{"compound": "α-CaAlF5", "space_group": "C2/c", "method": "HSE06", "optical permittivity ε_opt": 1.91, "refraction index": 1.38, "birefringence magnitude": 0.005, "R (below Eg)": 0.026, "electronic polarizability [Å³ per formula unit]": 5.08}
{"compound": "monoclinic lanthanum bromide La2Br5", "space_group": "P21/m", "system": "at T = 300 K", "method": "r²SCAN+rVV10", "intragrain lattice thermal conductivity along a for a grain size of 100 nm [W m-1 K-1]": 0.74, "lattice thermal conductivity along the b axis within a single 100 nm grain [W m-1 K-1]": 1.5, "c-axis lattice thermal conductivity of a single 100 nm grain [W m-1 K-1]": 0.93}